Simulation summary

formula	symmetry	method	remark	result
La2V5Sb3	Amm2	r²SCAN+rVV10	the magnetic order is undecided	maximum local moment m_max 1.99 μ_B; saturation magnetization 0.05 T; absolute value of the spin polarization at E_F 9 %; lowest energy among non-FM spin configurations, referenced to FM -2 meV per magnetic atom
Mn3MoN4	P-43m	r2SCAN meta-GGA	-	bulk modulus B_0 129 GPa